rev-vdW-DF2//r2SCAN+rVV10 gives the removal of one surface atom as Cu(g) on Cl-covered Cu(111) at a coverage of 13.7 Cl atoms/nm², starting from the clean surface (simulation cell with a 0.66 nm² cross-section parallel to the surface) (remark: not checked against measurements; a rebuilt layer, which a real surface needn't reach; an upper bound) a removal energy (at the easiest site found, with any ligands taken from the surface) of 4.54 eV.
harmonic transition-state theory on RPBE//rev-vdW-DF2 gives the reaction acac* + HCOOH* → Hacac* + HCOO* on Co(0001) (Hacac: acetylacetone (enol), acac: acetylacetonate) a log10 of the forward rate constant in s⁻¹ (200 °C, per site at unit coverages) of 3.6, a log10 of the forward rate constant in s⁻¹ (300 °C, per site at unit coverages) of 5.1, a log10 of the forward rate constant in s⁻¹ (400 °C, per site at unit coverages) of 6.1 and a log10 of the backward rate constant in s⁻¹ (300 °C, per site at unit coverages) of 5.6.
r²SCAN gives H interstitial in amorphous In-Ga-Zn-O (In:Ga:Zn = 1:2:1) (charge state +1, H forms a hydroxyl on an O with one Ga (2.07 Å) and two In neighbours (2.23, 2.25 Å), nearest other O 2.04 Å from H) (remark: a learned potential made the glass; this method's wavenumbers just missed their lab check) a harmonic O-H stretch wavenumber of 3509 cm-1, a O-H bond length of 0.978 Å and a Bader charge of H of 0.61 e.
HSE06 ΔSCF on r2SCAN+rVV10 geometries predicts that a Cl atom (bonded to Al of the surface) of reacted HCl (split into Cl (on Al) and H (on N)) on AlN(10-10) (clean surface) (θ = 1.08 nm⁻²) (remark: not checked against measurements; other products may be lower) has a core-level Cl 2p3/2 binding-energy shift (relative to Cl bonded to H in gaseous HCl) of -4.07 eV.